Computed values

| Formula | Symmetry | Theory | Net magnetic moment [μB per atom] |
|---|---|---|---|
| monoclinic LiRh<sub>6</sub>In<sub>5</sub> | C2/m | r2SCAN meta-GGA | 0.0 |